{"formula": "CsTlSnSe₃", "sg": "C2/m, no. 12", "xc": "DFT-HSE06", "calculated energy gap [eV]": 2.2}